LDA gives an isolated sheet of monoclinic Mo3S5Se (space group Cm) (number of layers: 1) a cleavage energy Ecl of 0.3 J m-2.

PBE+D3(BJ) predicts that a sheet of LaTe3 (space group Cmcm) (1 layer) has a cleavage energy Ecl of 0.5 J m-2.

SevenNet-l3i5+D3(BJ) (machine-learned potential) predicts that a sheet of AlGaMgS4 (space group R3m) (2 layers) has a cleavage energy Ecl of 0.6 J m-2.

PBE+D3(BJ) predicts that an isolated sheet of hexagonal tungsten(IV) sulfide (space group P6_3/mmc) (2L) has a cleavage energy Ecl of 0.6 J m-2.